Within DD-RSH-CAM, the point defect P_Li in ferroelectric LN is found to have a trap level Et − Ev (4+/2+) of 4.34 eV, a trap depth Ec − Et (4+/2+) of 1.95 eV, a trap level Et − Ev (2+/+) of 5.11 eV, a trap depth Ec − Et (2+/+) of 1.18 eV, a trap level Et − Ev (+/0) of 5.96 eV and a trap depth Ec − Et (+/0) of 0.34 eV.

tungsten at the (110) twist boundary (Σ3) of bcc molybdenum (segregant areal density 1.19 nm^-2) was studied in DFT (r2SCAN) (remark: this method missed its lab check; the solute's site lies off the boundary plane), where its solute segregation energy from its most stable site in bulk Mo to the most favourable segregation site (negative for exothermic segregation) equals 0.01 eV.

Within transition-state theory with Eckart tunneling on ωB97M-V//ωB97X-D3(BJ), the ligand redistribution NbI₅(g) + SiH₂Cl₂(g) → NbClI₄(g) + SiH₂ClI(g) (remark: not checked against measurements) is found to have a common logarithm of the limiting high-pressure reaction probability per collision at 100 °C of -16.5, a common logarithm of the limiting high-pressure reaction probability per collision at 200 °C of -14.3, a common logarithm of the limiting high-pressure reaction probability per collision at 300 °C of -12.8 and a common logarithm of the limiting high-pressure reaction probability per collision at 400 °C of -11.8.

One Ne atom in borophosphosilicate glass (Si₂₈B₆P₄O₇₅, B:P:Si = 3:2:14) (energetically preferred site in one glass model, centered 2.92 Å from the nearest atom of the unperturbed network, closest approach Ne–O at 2.93 Å) was studied in r2SCAN on r2SCAN+rVV10 geometries (remark: not checked against measurements; the glass is a bond-switching model), where its solution energy E_sol (gas-phase reference, negative = bound) equals -0.06 eV.

The reaction [C6H5S]* + HfCl4 → Cl* + [C6H5S]HfCl3 at a full inhibitor layer of benzenethiol (bound by PhSH + OH* → C6H5S* + H2O; 4.2 per nm²) on amorphous HfO₂ with 6.7 OH per 100 Å² of surface (10 Pa gas pressure, 1.19 nm² cell) was studied in transition-state theory on HSE06-D3(BJ)//r2SCAN+rVV10 (remark: not checked against measurements; in the adsorbed product the ligand only bridges to the surface; one patch of a glass that a learned potential made; other bonds change too; with estimated vibrations), where its common logarithm of the rate coefficient for the reverse process (per second) at 250 °C equals 6.1, its Ea,des of the gaseous product at 250 °C (Arrhenius) equals 1.01 eV and its common logarithm of k_des in s⁻¹ for the volatile product at 250 °C equals 9.9.

Within CCSD(T)//ωB97X-D3(BJ), the gas-phase dissociative electron attachment e⁻ + AcOEt → CH3C(O)OCH2 + CH3⁻ (parent molecule: ethyl acetate) (remark: not checked against measurements; a structure keeps a stray imaginary mode) is found to have a thermodynamic threshold energy at 0 K of 3.74 eV.

Within HSE06 (partly with r2SCAN force constants) + T-matrix and Boltzmann transport, Ta on Si's site in 3C-SiC (F-43m) (charge +1, no free-carrier scattering, 1e20 defects/cm³) (remark: the same calculation in r2SCAN missed its lab check on dopants that give free carriers; the defect's scattering is probably a little low; from a small supercell, whose images affect the defect strongly) is found to have a LTC at room temperature with the defect modelled solely by changes in interatomic force constants of 341 W/m-K.

N on O's site in amorphous InGaZnO4 (cooled at 270 K/ps) (at an O site originally bonded to Ga at 1.88 Å, In at 2.08 Å, Zn at 2.28 Å, In at 2.36 Å) was studied in HSE06 (relaxed in HSE06) (remark: a learned potential made the glass; not checked against measurements, and a related check on crystals missed; one site in one model), where its trap depth Ec − Et (0/−) equals 1.17 eV and its trap level Et − Ev (0/−) equals 1.49 eV.

An O atom (bonded to 1 In, 1 Ga and 1 Zn at 1.79 to 2.08 Å) in amorphous In-Ga-Zn oxide (In:Ga:Zn = 2:2:1) (defect-free, quenched sample 1) was studied in DFT (r2SCAN) (remark: such values missed their lab check; a learned potential made the glass), where its nuclear quadrupole coupling constant C_Q of ¹⁷O equals 5.23 MHz and its EFG asymmetry parameter η equals 0.65.

A Cl atom (in AlCl2; bonded to Al) of reacted AlCl3 (split into AlCl2 (on Al and F) and Cl (on Al)) on AlN(0001), with three F for every four top Al atoms (coverage 1.00 per nm²) was studied in r2SCAN+rVV10 (remark: the slab has an unscreened polarization field; other products may be lower), where its Cl–Al bond length equals 2.04 Å and its height z (z = 0 at the top heavy atom of the adsorbate-free surface) equals 3.0 Å.

Within r2SCAN on HSE06 geometries, the point defect Feᵢ in alpha-aluminium oxide (charge -1, spin 1/2, about C1 symmetry, nucleus: O with 4 Al at 1.87 to 1.98 Å, 2.53 Å from the atom with the most spin) (remark: this charge is never the stable one) is found to have a ¹⁷O quadrupole coupling constant of 2.40 MHz and an atomic spin population (Voronoi partitioning) of 0.021 electrons.

Within transition-state theory on rev-vdW-DF2//r2SCAN+rVV10, HfCl4 adsorbed on Ru(0001) with 1 ML of H in fcc hollow sites (1.01 nm² supercell) (remark: not checked against measurements; another reaction may be faster) is found to have a log10 k_des (k_des in s⁻¹) for desorption of the intact molecule at 150 °C of 12.6.